Computed values

Nb6Cu3Ag (#38), -0.75% isotropic strain within the (010) plane; PET-OMat-S (machine-learned potential); E(ε) − E(0) 1.540 meV per atom; average in-plane stress (tensile positive) -1.998 GPa
AlZr2Au3 (#123); GGA-PBEsol (remark: without LO-TO splitting); highest Γ-point phonon frequency 245 cm-1
BaLuO6Br (#149), at 3 GPa; r2SCAN+D3(BJ)-ATM; cell volume per atom 15 Å³ per atom
ordered Hg0.2Zn0.8S0.2Se0.8 (#160); LDA (remark: doubtful: it includes the strain energy of another functional's geometry); heat of formation -0.6 eV per atom
CdTiTeO6 (#149); r²SCAN; effective mass of electrons 0.52 m_0
K2CaMg2Te4 (#12); MACE-MPA-0 (machine-learned potential); bulk modulus B 18 GPa
SiTeS (#24); PBE0-1/3; calculated band gap 3.1 eV
CdAl4As4S (#160), -1% isotropic strain within the (10-10) plane; r²SCAN; E(ε) − E(0) 2.114 meV per atom; average in-plane stress (tensile positive) -1.469 GPa